Calculated properties

Si-N bond scission by aqueous HF in SiF3-N(SiH3)2 (a model cluster for Si3N4), 2 additional explicit H₂O, etchant at 1 mol L⁻¹, associative reaction path; PBE0-D3(BJ)/SMD//B3LYP-D4 (remark: this method missed its lab check); Gibbs free energy of the reactant complex relative to the separated reactants at 25 °C 30.8 kJ mol⁻¹; activation free energy ΔG‡ from the isolated reactants to TS1 at 25 °C (H transfer with formation of the Si-F bond) 36.2 kJ mol⁻¹; Gibbs free energy of the first intermediate (adduct) relative to the separated reactants at 25 °C 15.3 kJ mol⁻¹; ΔG(TS2, 2 H transfers) vs. separated reactants at 25 °C 27.4 kJ mol⁻¹; Gibbs energy ΔG of the 2nd intermediate (addition complex) relative to the infinitely separated reactants at 25 °C 6.7 kJ mol⁻¹; ΔG(TS3, Si–O formation) vs. separated reactants at 25 °C 21.7 kJ mol⁻¹
a single Ag adatom on Rh(100); RPBE (remark: the same calculation in r2SCAN+rVV10 missed its lab check on metal adatoms); adatom adsorption energy E_ads (gas-phase atom as zero, negative if bound) -2.250 eV
monoclinic HfO2 [P2_1/c, #14], nearest-neighbor In_Hf–Cu_i pair, charge 0, atom: O with 1 Cu at 2.05 Å, 3 Hf at 2.18 to 2.28 Å and 1 In at 2.31 Å, 2.1 Å from the defect; PBEsol ΔSCF on r2SCAN geometries (remark: such values missed their lab check); O 1s binding energy shift with respect to the corresponding site in the pristine bulk 0.09 eV; ΔE_B(O 1s) relative to the perfect-crystal O site average 0.33 eV
single free-standing layer of hexagonal BN, one impact of a neutral 25 eV F atom, θ = 0°, impact parameters 0.71 Å to the topmost B and 0.73 Å to the topmost N, T = 0 K, depth z positive into the slab from the highest host atom, z < 0 above it; r2SCAN molecular dynamics (remark: one trajectory, not a mean); distance between the projectile and the closest atom at time 0.6 fs 3.04 angstrom; distance between the projectile and the closest atom at time 4.5 fs 2.43 angstrom; distance between the projectile and the closest atom at time 8.4 fs 1.83 angstrom; distance between the projectile and the closest atom at time 12.4 fs 1.27 angstrom; distance between the projectile and the closest atom at time 15.1 fs 1.07 angstrom; distance between the projectile and the closest atom at time 20.8 fs 1.44 angstrom
diamond cubic Si [Fd-3m], Au on Si's site next to interstitial Fe, charge 0, spin 3/2, about Cs symmetry, nucleus: Fe with 9 Si at 2.40 to 2.91 Å and 1 Au at 2.56 Å, part of the defect and with the most spin; r2SCAN on HSE06 geometries (remark: transition-metal guests' couplings missed their lab check; the orbital term is left out, and may be large); isotropic ⁵⁷Fe hyperfine coupling constant A_iso 0.18 MHz; ⁵⁷Fe dipolar hyperfine parameter A_dip (A∥ = A_iso + 2A_dip) 1.48 MHz
F-43m GaP containing 3.9×10²⁰ cm⁻³ of O_P defects (1.56% of P sites), neutral dopants arranged periodically, fixed undoped r2SCAN cell, without spin-orbit interaction; DFT (r2SCAN) (remark: not checked against measurements); calculated center of gravity of the in-gap impurity band relative to the valence-band maximum 1.23 eV; calculated E_min − E_VBM for the impurity band in the gap 0.79 eV; calculated upper edge of the dopant-induced band in the gap with respect to the valence-band maximum 1.36 eV; electron occupancy of the impurity band in the bandgap 50 %; fraction of the in-gap impurity band localized on O 8 %; in-gap IB weight on the NN atoms of O 36 %
4H-SiC, nearest-neighbor Ga_Si–Mg_Si pair, 4H polytype, charge 0, spin 3/2, on the hexagonal site of Si and the quasi-cubic site of Si, about Cs symmetry, nucleus: Si with 4 C at 1.82 to 1.89 Å, 1.82 Å from the atom with the most spin, mean of 2 alike; PBEsol on HSE06 geometries (remark: the isotropic part lacks core polarization); ²⁹Si isotropic hf coupling (A_xx + A_yy + A_zz)/3 7.18 MHz; axial component b of the ²⁹Si hyperfine tensor (A∥ = a + 2b) -0.48 MHz
α-Al2O3 [R-3c, #167], Tc_Al, charge +3, spin 1/2, about C1 symmetry, nucleus: Al with 6 O at 1.79 to 2.11 Å, 2.91 Å from the atom with the most spin; r2SCAN on HSE06 geometries; ²⁷Al nuclear quadrupole coupling constant (NQCC) -3.89 MHz; net unpaired spin inside the atomic Voronoi polyhedron 0.006 electrons
clean Pd(111) surface, Cl atom (bonded to Mo, and to Pd of the surface; one of 2 alike) of intact adsorbed MoO2Cl2, adsorbed at a surface density of 0.95 × 10¹⁴ per cm²; r2SCAN ΔSCF on r2SCAN+rVV10 geometries (remark: its lab check passed, but had no case like this; at best metastable, as a reacted form is lower); Cl 2p3/2 core-level binding energy relative to E_F (calibrated against one experimental peak) 198.18 eV
amorphous phase of In-Ga-Zn-O with 1:1:2 cation stoichiometry, O atom (bonded to 2 Ga and 1 Zn; 3.32 Å from the defect) at an O vacancy (charge 0; the missing O was bonded to 2 Ga and 1 Zn; nearest metals Ga at 1.5 Å, Ga at 1.7 Å, Zn at 2.0 Å, Zn at 3.5 Å and Ga at 3.6 Å); HSE06 on r2SCAN geometries (remark: such values missed their lab check; a learned potential made the glass); ¹⁷O quadrupolar coupling constant C_Q 5.60 MHz
Al3Sc [Pm-3m, #221], ordered fcc (L1_2), tensile axis ∥ [211], σ_ij = 0 except for the axial component; DFT (PBEsol) (remark: the same calculation in r2SCAN missed its lab check; in r2SCAN an instability sets in before the peak); ideal strength in tension (first peak of the true stress vs. strain curve) 14.9 GPa
ZrSiO4 [I4_1/amd, #141], H_i, spin magnetic moments of 0 and 1 μB in charge states +1 and 0, respectively; HISS (remark: one charge is never the lowest (negative U)); offset ΔQ of the potential energy curve minima for charge states +1 and 0 1.41 amu^½ Å; maximum ionic displacement between the +1 and 0 charge states 0.10 angstrom
ligand-exchange pathway from Ta(CH3)3Cl2 + SiCl(CH3)3 to Ta(CH3)2Cl3 + Si(CH3)4 in the gas phase; ωB97X-D3(BJ); molar activation entropy from infinitely separated reactants along the singlet reaction path at 1 bar and 298 K -204.0 J/(mol K); ZPE(TS) − ΣZPE(isolated reactants) for the singlet path 10.9 kJ mol⁻¹
amorphous InGaZnO4 with a surface OH density of 6.9 nm⁻², band of the skeletal bend at OH bonded to Ga and In (mixed with the skeletal bend at C bonded to three C and N; In-O stretch of OH bonded to Ga and In; one mode per cell) at the reacting site before the step O-H* + O-SiH2(NHtBu)* → (O)2SiH2* + tBuNH2 (earlier: SiH2(NHtBu)2 binds at O-H and loses NHtBu as tBuNH2), A_cell = 1.2 nm²; DFT (PBEsol) (remark: not checked against measurements; one small patch, and a learned potential made the glass; less sure, as it couples to atoms that were held; rough, from few k-points); total in-plane IR intensity per cell (both components added) 15 km/mol
amorphous SiO2 surface with F at an areal density of 4.1 atoms/nm², N atom (bonded to 2 C and Hf; one of 3 alike) of intact adsorbed Hf(NEt2)4, adsorbed at a surface density of 0.69 × 10¹⁴ per cm²; HSE06 ΔSCF on r2SCAN+rVV10 geometries (remark: not checked against measurements; one small patch, and a learned potential made the glass; the surface is metastable, as it has a lower form); core-level shift of N 1s, referenced to N bonded to 2 C and Hf in isolated gas-phase Hf(NEt2)4 0.63 eV
SiH(CH3)3(ads) → Si(CH3)3(ads) + H(ads) on Ir(111) at a Cl precoverage of 7.8 nm⁻², lateral cell area: 1.03 nm²; harmonic transition-state theory on optB88-vdW//rev-vdW-DF2 (remark: the same calculation in rev-vdW-DF2 missed its lab check on clean surfaces' barriers; the search may have missed a lower arrangement of the layer; any barrier to entering the layer is left out; may be too fast, as any rise to the separated fragments isn't counted); log10(reaction probability per collision from the gas) at 300 °C, site blocking by the layer ignored -5.4
Pt(111) clean surface, reaction RuCp2 → Ru(C5H5)* + C5H5* (dissociative adsorption), lateral cell area of 1.07 nm²; rev-vdW-DF2//r2SCAN+rVV10 (remark: r2SCAN+rVV10 missed its lab check on barriers; a higher saddle may lie on the way; its electronic state is in doubt; the saddle covers only a later part of the step; the saddle covers only part of the step); reverse barrier 0.85 eV
wurtzite AlN, nearest-neighbor Si_Al–V_N pair, charge -1, spin 1/2, about Cs symmetry, nucleus: Al with 4 N at 1.89 to 1.91 Å, 3.33 Å from the atom with the most spin, mean of 2 alike; DD-PBE0 on HSE06 geometries; ²⁷Al nuclear quadrupole coupling constant (NQCC) -2.40 MHz; net unpaired spin inside the atomic Voronoi polyhedron 0.006 electrons
Si2N2O [Cmc2_1, #36], nearest-neighbor B_Si–V_O pair, minimum-energy configuration at every charge state; DFT (r2SCAN) (remark: not checked against measurements); relaxation volume ΔV_rel of the 0 charge state -4.1 Å3
amorphous phase of In-Ga-Zn-O with 10:1:1 cation stoichiometry, H atom (of a hydroxyl; nearest O at 0.983 and 1.89 Å; its O has In at 2.25 Å (which has 6 O), In at 2.27 Å (6 O), In at 2.28 Å (6 O)) at interstitial H (charge +1; as a hydroxyl; nearest metals In at 2.8 Å, In at 2.9 Å, In at 2.9 Å, In at 3.0 Å and In at 3.0 Å); DFT (r2SCAN) (remark: such values missed their lab check, which had only other elements; a learned potential made the glass; includes a lasting rearrangement of the glass); ²H quadrupolar coupling constant (C_Q) 0.242 MHz; asymmetry η_Q of the quadrupole coupling tensor 0.00
YF3(010), reaction YI* + F* + HI(g) → YI2* + HF(g) at a top Y atom (originally bonded to 8 F), 1.66 nm² cell; RPBE//r2SCAN+rVV10 (remark: not checked against measurements); reaction energy for uptake of the ligand 0.55 eV
amorphous In-Ga mixed oxide with a molar In-to-Ga ratio of 3:1, Ga atom (neighbours O at 1.82, 1.85 and 1.86 Å; H at 1.56 Å; nearest metal Ga at 3.02 Å; 1.56 Å from the defect) at an O vacancy holding one H (charge +1; as H on metal; the missing O was bonded to 2 In and 2 Ga; nearest metals Ga at 1.9 Å, In at 2.3 Å, Ga at 2.4 Å, In at 2.5 Å and Ga at 3.4 Å); DFT (r2SCAN) (remark: such values missed their lab check; a learned potential made the glass; the structure isn't a minimum in HSE06; includes a lasting rearrangement of the glass); C_Q (e²qQ/h) of ⁷¹Ga 17.4 MHz; asymmetry η_Q of the quadrupole coupling tensor 0.80
O atom in an interstitial position near the boundary between orthorhombic HfO2(100) and amorphous SiO2, depth 0.5 Å in a-SiO2 from interface 1, q = +1: 1 Hf and 1 O neighbours, q = -2: 1 Hf and 1 Si neighbours; hybrid DFT (HSE06) (remark: one site in one model; a metastable level; this method missed its lab check; includes rebonding); total mass-weighted displacement, 0/-1 9.1 amu^½ Å
decomposition of surface-bound Ni(CH2CHCH2)2 to surface-bound Ni(CH2CHCH2)(CH2CHCH) and H on Si-terminated NiSi2(111) bearing an H precoverage of 7.8 per nm², lateral cell area: 1.15 nm²; rev-vdW-DF2 (remark: the barrier may be too high, as the path starts above the reactants' lowest state; the layer rearranges into a higher form than its reference, and a lower one may exist); transition-state C–H bond length for the bond being broken 1.68 angstrom; imaginary frequency of the transition state (magnitude, rigid slab) 815 cm-1; net QTAIM charge on the adsorbate in the transition state -1.93 e; ZPE correction to the forward barrier -0.20 eV
gaseous ZrH2F2, name: difluorodihydridozirconium; binary-encounter-Bethe (BEB) theory on G0W0 levels//ωB97X-D3(BJ) (remark: not checked against measurements); Maxwell-averaged electron ionisation rate coefficient ⟨σv⟩ at T_e = 2 eV 1.2e-16 m³/s; Maxwell-averaged electron ionisation rate coefficient ⟨σv⟩ at T_e = 3 eV 1.1e-15 m³/s; Maxwell-averaged electron ionisation rate coefficient ⟨σv⟩ at T_e = 5 eV 8.4e-15 m³/s; Maxwell-averaged electron ionisation rate coefficient ⟨σv⟩ at T_e = 10 eV 4.7e-14 m³/s
the reaction Al(CH3)Cl* → AlCl* + CH3* on Al/Cu-terminated η2-CuAl(001) (axes b < c < a); harmonic transition-state theory on optB88-vdW//rev-vdW-DF2 (remark: the same calculation in rev-vdW-DF2 missed its lab check on barriers); log10 of the forward rate constant in s⁻¹ at 200 °C 5.8; log10 of the forward rate constant in s⁻¹ at 300 °C 7.0; log10 of the forward rate constant in s⁻¹ at 400 °C 7.8; log10 of the backward rate constant in site⁻¹ s⁻¹ at 300 °C and unit coverages 7.4
monoclinic ZrO2 [P21/c], Mg on Zr's site next to a vacancy of O, charge -1, spin 1/2, on the O site with 3 Zr at a mean 2.09 Å, about C1 symmetry, nucleus: Zr with 6 O at 2.05 to 2.26 Å, 3.43 Å from the atom with the most spin; hybrid DFT (HSE06) (remark: not checked against measurements); quadrupole interaction constant eQV_zz/h for zirconium-91 -44.7 MHz; asymmetry of the EFG tensor 0.81
beta-Si3N4 [P6_3/m, #176], nearest-neighbor Ge_Si–H_i pair, spin magnetic moments of 1 and 0 μB in charge states 0 and -1, respectively; DD-r2SCAN (remark: it has rearranged away from the named sites; one charge is never the lowest (negative U)); ε(0/−1) − E_v 2.99 eV; E_c − ε(0/−1) 3.96 eV
phosphorus substituting for Si at the Σ3 (112)[1-10] symmetric tilt grain boundary in fluorite CoSi2, 0.96 solutes per nm² of boundary; r2SCAN + Landauer transport (remark: this method missed its lab check on pure metals' clean boundaries; the solute hardly binds there; the solute's site lies off the boundary plane; may not be converged); solute-induced increase in specific grain boundary resistance 0.030 fΩ m²; resistance-area product 1.74 fΩ m²; mean electron reflectance 58.5 %; Landauer conductance per unit cross-sectional area 0.3362 ×10¹⁵ S/m²
amorphous In-Ga oxide (In:Ga = 1:5), O atom (bonded to 1 In and 2 Ga at 1.82 to 2.21 Å) (the 2nd highest in coupling of 3 such), defect-free, quenched sample 6; LAK on r2SCAN geometries (remark: such values missed their lab check; a learned potential made the glass); ¹⁷O quadrupolar coupling constant C_Q 5.62 MHz
the aqueous cleavage of the Si-Si bond of SiF3-SiF3 (a cluster model of silicon) by HF, 3 further explicit waters, etchant at 1 mol/L, an alternative to the lowest path found, associative path; LC-ωPBE-D3(BJ)/SMD//B3LYP-D4 (remark: this method missed its lab check; rough, as a constrained structure stands in for a saddle); maximum Gibbs energy rise from the reactants or any minimum to a later transition state at 25 °C 92.7 kJ mol⁻¹
reaction SiHCl3* → SiCl3* + H* on Ru/Si-terminated CsCl-type RuSi(110) with 3.1 PF3 per nm² preadsorbed, lateral cell area: 0.97 nm²; harmonic transition-state theory on r2SCAN+rVV10//rev-vdW-DF2 (remark: the same calculation in rev-vdW-DF2 missed its lab check on clean surfaces' barriers; may be too fast, as any rise to the separated fragments isn't counted); log10 of the forward rate constant in s⁻¹ at 200 °C 9.9; log10 of the forward rate constant in s⁻¹ at 300 °C 10.1; log10 of the forward rate constant in s⁻¹ at 400 °C 10.3; log10(reaction probability per collision from the gas) at 300 °C, site blocking by the layer ignored -1.8